- cubic Y2O3, manganese at the yttrium position, charge +1, spin 3/2, on the Y site with 6 O at a mean 2.28 Å, about S6 symmetry, nucleus: Mn with 6 O at 1.99 to 2.00 Å, part of the defect and with the most spin: r2SCAN on HSE06 geometries (remark: transition-metal guests' couplings missed their lab check; the orbital term is left out, and may be large) ⁵⁵Mn Fermi contact parameter -108 MHz, A_aniso(⁵⁵Mn) (A∥ = A_iso + 2A_aniso) 6.09 MHz
- hydroxylated monoclinic HfO2(001), with 7.6 bridging OH per nm², surface O atom (bonded to 2 Hf, and to Si of the adsorbate; accepting an H bond from O; 0.2 Å below the adsorbate-free surface's top heavy atom) beside intact adsorbed SiF4, coverage 0.95 per nm²: r2SCAN on r2SCAN+rVV10 geometries O Bader charge (ground state) -1.45 e, Bader charge on core-ionised O, counting the hole's positive charge -0.86 e
- the reaction hfac* → CF3C(O)CC(CF3)O* + H* on Rh(100), hfac: hexafluoroacetylacetonate: optB88-vdW//rev-vdW-DF2 (remark: the same calculation in rev-vdW-DF2 missed its lab check) activation energy from the adsorbed reactant 0.68 eV
- perovskite BaZrO3 with 2 Hf for Zr in 8 formula units, one quasi-random cell, stress-free, space group Cmcm, pseudocubic axes a ≤ b ≤ c: DFT-PBEsol (remark: the same calculation in r2SCAN+rVV10 missed its lab check; its symmetry isn't settled) a-axis soft-mode frequency 97 cm^-1, soft phonon frequency for polarization along b 100 cm^-1, frequency of the soft mode polarized along c 100 cm^-1, ratio of the soft-mode dielectric strength to the ionic permittivity along a 0.17, fraction of the b-axis ionic permittivity due to the soft mode 0.26, soft-mode fraction of the ionic dielectric tensor component ε_ion,cc 0.26
- single Zn atom adsorbed at the B step edge (triangular microfacet) of Ir(111): r2SCAN+rVV10 (remark: the program warned about an electronic state) E(step foot) − E(terrace) -0.763 eV
- low-cristobalite SiO₂(101) carrying 4.9 single (Q³) SiOH groups per 100 Å², reaction Zr-O-H* + TiCl4 → Zr-O-TiCl3* + HCl (next cycle's ligand exchange; following O-H* + ZrCl4 → O-ZrCl3* + HCl and then O-ZrCl3* + H2O → O-ZrCl2(OH)* + HCl and then O-ZrCl2(OH)* + H2O → O-ZrCl(OH)2* + HCl and then O-ZrCl(OH)2* + H2O → O-Zr(OH)3* + HCl; the grafted Zr is bonded to one O and one OH of the surface), 1.63 nm² cell: r2SCAN+rVV10 calculated thin-slab band gap including surface states before the reaction 6.41 eV
- gas-phase dissociation Ti(GeH3)(NMe2)3 → Ti(NMe2)3 + GeH3: PBE0-D3(BJ)//ωB97X-D3(BJ) (remark: not checked against measurements) bond dissociation energy at 0 K 2.46 eV
- (001)-oriented anatase TiO₂ after surface hydroxylation (4.7 × 10¹⁴ terminal OH groups/cm²), surface O atom (bonded to 2 H and Ti; donating an H bond to O; 0.1 Å above the adsorbate-free surface's top heavy atom) beside reacted SiH2I2 (split into H2ISi (on O) and I (on Ti)), coverage 0.78 per nm²: r2SCAN on r2SCAN+rVV10 geometries (remark: the real surface's full reconstruction is left out; other products may be lower) O Bader charge (ground state) -1.29 e, Bader charge on core-ionised O, counting the hole's positive charge -0.95 e
- copper on Ni sites in the NiAl(110) / Si-terminated 3C-SiC(111) coincidence interface, one solute atom per 1.16 nm², matched at 10:14 surface cells, rotated by 10.9°, SiC strained by 1.4% and -0.6%: DFT-r2SCAN (remark: this method missed its lab check; an idealized interface, with no sites tried inside the SiC; includes a transfer of charge that parted faces wouldn't have) Δ(2γ_int) per solute atom in the Rice-Wang model, solute on the SiC fracture surface (negative = embrittling) 1.01 eV, shift in the work of separation per unit interface area due to segregation, for cleavage leaving the solute on SiC 0.14 J m⁻²
- cleavage of fluorine from surface-bound Al(CH₃)₂F, with Al(CH₃)₂ and F both staying adsorbed, on NiAl(100) terminated by aluminum: RPBE//rev-vdW-DF2 (remark: this method puts whole depositions too far uphill) ΔE_rxn (species adsorbed separately) -0.21 eV
- atomic H adsorbed on Al-terminated RuAl(100) precovered with 1.9 dmbd per nm², 1.61 nm² cell, dmbd: 2,3-dimethylbutadiene: rev-vdW-DF2 (remark: this method missed its lab check on clean surfaces) E_f [reference species: H₂(g)] -0.29 eV
- reaction TiF4(g) + 1/2 H2(g) + NH3(g) → TiN(s) + 4 HF(g): rev-vdW-DF2 (remark: this method missed its lab check, putting depositions too far uphill) reaction energy (electronic) 2.73 eV, reaction Gibbs energy at 200 °C with all gaseous species at partial pressures of 1 bar 1.85 eV, reaction Gibbs energy at 300 °C with all gaseous species at partial pressures of 1 bar 1.68 eV, reaction Gibbs energy at 400 °C with all gaseous species at partial pressures of 1 bar 1.50 eV
- outward migration of hydrogen at Mo(110), the most weakly bound atom of an adsorbed layer of 10.7 H atoms/nm² (6 per cell), with the others left on the surface, from its most stable site up to 2.15 Å deep to that on the surface: rev-vdW-DF2 (remark: not checked against measurements; rough, as the saddle is mainly a motion of other atoms; the saddle leads to a state with another adatom moved) zero-point energy correction to the barrier -0.06 eV
- gas-phase reaction Rh(C₂H₄)₂(acac) + H₂S → RhH(C₂H₄)₂(acac)(SH), acac: acetylacetonate: transition-state theory with Eckart tunneling on r2SCAN-D4//ωB97X-D3(BJ) (remark: the same calculation in ωB97M-V missed its lab check on rates; may be far slower at low pressure) log10 k_HPL at 100 °C (k in cm³/molecule/s) -19.0, log10 k_HPL at 200 °C (k in cm³/molecule/s) -17.7, log10 k_HPL at 300 °C (k in cm³/molecule/s) -16.8, log10 k_HPL at 400 °C (k in cm³/molecule/s) -16.2
- amorphous ternary oxide containing indium and zinc in a mole ratio of 2 to 1, In atom (bonded to 6 O; 3.04 Å from the defect) at interstitial H (charge -1; as a hydroxyl; nearest metals Zn at 2.4 Å, In at 2.5 Å, Zn at 2.8 Å, Zn at 2.8 Å and Zn at 2.9 Å): DFT-r2SCAN (remark: not checked against measurements; a learned potential made the glass; it may ionize in a larger cell; metals trap two of the electrons, and in HSE06 such forms are almost never as stable as charge +1; includes a lasting rearrangement of the glass; without the cell's charged background, about 0.2 eV higher per unit of positive charge; with the core hole its sign may differ) In 1s binding energy shift in the initial-state approximation, relative to the In mean in the pristine film -0.04 eV, initial-state ΔBE(In 1s) vs. the same atom without the defect -0.14 eV
- amorphous GeO2, one NH3 molecule, at one cell's bottleneck, centred 2.81 Å from the nearest atom of the undisturbed glass, closest contact H to O 2.24 Å: PBE0-D3(BJ) on r2SCAN+rVV10 geometries (remark: not checked against measurements; a learned potential made the glass; one of the path's saddles is unconfirmed, so the barrier may be too low; a lower path may be missing) permeation barrier (highest point on the lowest-barrier path through the glass, relative to the free gas) -0.26 eV, migration barrier from the lowest-energy site to the highest saddle point on the most favorable path through the glass 1.10 eV
- cleavage of the Zn–O bond of the Zn(OH)(H₂O)₂–OIn(OH)₂(H₂O) cluster by HF in aqueous solution (model of In, Ga, Zn or Sn oxide, e.g. IGZO or ITO), 3 further explicit waters, etchant at 1 mol/L, a path on which the metal first binds the new group: PBE0-D3(BJ)/SMD//B3LYP-D4 (remark: this method missed its lab check; the change with temperature is unreliable; the metal has fewer neighbors than in many solids, so may react far more easily than its film; the metal may hold too few waters; ωB97M-V's barriers on metals are below measured ones; forms with a further bridge, which can be much lower, were left out) common logarithm of the transition-state theory (TST) rate per bond per second in 1 molar etchant at 80 °C 6.8
- amorphous ternary oxide containing gallium and zinc in a mole ratio of 1 to 2, Zn atom (bonded to 4 O at 1.89 to 2.09 Å), defect-free, quenched sample 5: r2SCAN with semicore states (remark: such values missed their lab check; a learned potential made the glass) ⁶⁷Zn quadrupole coupling constant (C_Q) 25.3 MHz
- CoCl2(10-14) with one added CoCl2 unit, reaction CoH* + Cl* → CoHCl(g) at the added Co atom (originally bonded to 4 Cl), 1.49 nm² cell: r2SCAN+rVV10 (remark: not checked against measurements; a structure isn't fully relaxed) E_des(etch product) 1.95 eV
- 4H-SiC (P63mc), Cd on Si's site, 4H polytype, charge -2, on the Si site with 4 C at 1.88 to 1.89 Å: DFT-r2SCAN (remark: such values missed their lab check) average initial-state C 1s core-level shift (CLS, binding-energy scale) from pristine bulk for 3 atoms in the shell 2.2 Å from the defect center, lower in value of the shell's 2 environments -1.73 eV, C 1s BE shift vs. defect-free bulk in the initial-state approximation (single atom 2.2 Å from the defect centre, higher-valued of 2 environments at this distance) -1.62 eV
- gaseous CoCp(NCMe)⁺, quartet, rearranged, cation of: (acetonitrile)(cyclopentadienyl)cobalt: ωB97M-V//ωB97X-D3(BJ) (remark: the doublet is spin-contaminated, so the true gap may differ much) electronic energy of the doublet relative to the quartet 0.51 eV
- breaking of the W-O bond in a cluster model of WO₃, WO₂(OH)-OWO₂OH, on reaction with HF in the aqueous phase, 3 further explicit waters, etchant at 1 mol/L, a path on which the metal first binds the new group: ωB97M-V/C-PCM//B3LYP-D4 (remark: this method missed its lab check; includes the metal's uptake of water; the metal may hold too few waters; forms with a further bridge, which can be much lower, were left out) G_rel of the product complex (25 °C, reference: infinitely separated reactants) -62.2 kJ mol⁻¹
- tungsten- and nitrogen-doped TiO₂ anatase (1 W in place of titanium and 2 N in place of oxygen in 16 formula units), lowest arrangement found, stress-free, space group Pm, the ideal anatase cell's axes a ≤ b: r2SCAN+rVV10 (remark: not checked against measurements; includes local shifts around the defects) average Ti polar off-centering along a 0.000 Å, mean polar off-centring of titanium along the b axis 0.000 Å, site-averaged Ti polar displacement δc 0.001 Å, polarization estimated from nominal ionic charges 4.4 μC/cm2
- InAlP2 (P-4m2), Pd on Al's site: DFT-HSE06 (remark: less sure for a partly filled d or f shell) (1+/0) charge transition level above the VBM 0.27 eV, (1+/0) charge transition level below the CBM 2.00 eV, (0/1-) charge transition level above the VBM 0.76 eV, (0/1-) charge transition level below the CBM 1.51 eV, (1-/2-) charge transition level above the VBM 1.58 eV, (1-/2-) charge transition level below the CBM 0.68 eV
- acid-assisted hydrolytic rupture of the Si–Cl bond in Si(SiH₃)₃–Cl (a cluster mimicking halogen-etched silicon) by the H₃O⁺ ion in aqueous media, no further explicit waters, etchant at 1 mol/L, direct path with no adduct: DLPNO-CCSD(T)/CBS//B3LYP-D4 plus ωB97M-V/SMD solvation (remark: this method missed its lab check; with so few waters the separated reactants lie too high, so the etchant seems too reactive) G_rel of the reactant complex (RC) at 25 °C, with the infinitely separated reactants set to zero 31.2 kJ mol⁻¹, ΔGTS vs. isolated reactants (Si–O formation + Si–Cl scission + H transfer, T = 25 °C) 202.0 kJ mol⁻¹, G_rel of the product complex (25 °C, reference: infinitely separated reactants) 70.0 kJ mol⁻¹
- wurtzite-type AlN with boron substituted on 12.5% and gadolinium on 12.5% of the cation sites, stress-free, one quasi-random Al36B6Gd6N48 cell, lowest unconstrained path found for polarization reversal in 48 formula units: r2SCAN+rVV10 (remark: 4f levels left out) average volume per cation in the transition-state structure 22.02 Å3, ratio of lattice constants c/a at the transition state 1.576, calculated energy band gap (at the transition state) 2.84 eV
- polar orthorhombic (Pca21) HfO2 with Y on 9.38% of the cation sites and V on 9.38% of the cation sites, stress-free, one quasi-random Hf26Y3V3O64 cell, uniform polarization reversal with the polar and spacer layers swapping roles: r2SCAN+rVV10 (remark: not checked against measurements) energy of the switched state referenced to the as-built state, dopants staying on the same sites 12.2 meV per formula unit, spontaneous polarization Ps (half the switched charge along c) 44.0 μC/cm2
- C6H6 adsorbed on Pt(111): r2SCAN+rVV10//rev-vdW-DF2 (remark: the same calculation in rev-vdW-DF2 missed its lab check on binding energies) harmonic ΔG_ads at 200 °C, 10 Pa -1.23 eV, harmonic ΔG_ads at 300 °C, 10 Pa -0.95 eV, harmonic ΔG_ads at 400 °C, 10 Pa -0.67 eV
- amorphous In-Zn oxide (In:Zn = 1:3), Zn atom (bonded to 4 O; 3.91 Å from the defect) at interstitial H (charge +1; as a hydroxyl; nearest metals Zn at 2.3 Å, Zn at 2.4 Å, In at 2.7 Å, Zn at 2.9 Å and Zn at 3.2 Å): DFT-r2SCAN (remark: not checked against measurements; a learned potential made the glass; includes a lasting rearrangement of the glass; without the cell's charged background, about 0.2 eV higher per unit of positive charge; with the core hole its sign may differ) Zn 1s binding energy shift in the initial-state approximation, relative to the Zn mean in the pristine film 0.04 eV, initial-state ΔBE(Zn 1s) vs. the same atom without the defect 0.12 eV
- the aqueous conversion of [VO2(C2H4O2)2(H2O)2]⁺ (distorted octahedral, singlet, ligand bound by 2 carboxyl O, protonated at carboxyl O ×2) to [VO(C2H3O2)2(H2O)2]⁺ (pentagonal bipyramidal, singlet, ligand bound by 4 carboxyl O), balanced by liquid water; ligand, in any protonation state: acetate: PBE0-D3(BJ)/SMD//B3LYP-D4 with no outer waters (remark: not checked against measurements) change in standard Gibbs free energy at 25 °C 9.2 kJ mol⁻¹
- N impurity replacing O at the 180° DW on (010) in the polar o-phase (Pca2_1) of Hf₀.₅Zr₀.₅O₂, with the tetragonal pattern kept and the polar layers in register, cations ordered in planes that alternate along c, at -1% biaxial strain across the polar axis, charge -1, defect at (0.25, 0.75, 0.25) of the non-polar parent's cell, 3-fold O site, one defect per 53 Å² of wall: HSE06 on r2SCAN+rVV10 geometries (remark: not checked against measurements; uncorrected for its images' field, which can attract the wall) energy difference between the two domains (absolute value) 0.030 eV
- InAs(110), clean surface, band of the In-Cl stretch of Cl bonded to In (one mode per cell) at the reacting site after the step HfCl4 → HfCl3* + Cl*, 1.6 nm² cell: rev-vdW-DF2 (remark: not checked against measurements; the product may have lower forms) IIR per cell (E ⊥ surface) 5.1 km/mol